Formula; Symmetry; Functional; Elastic stiffness constant C11 [GPa]; Elastic stiffness constant C12 [GPa]; Elastic stiffness constant C13 [GPa]; Elastic stiffness constant C33 [GPa]; Elastic stiffness constant C44 [GPa]
Sn2Al3IrLa3; P-62m; DFT-r2SCAN; 103; 47.3; 54.4; 153; 69.6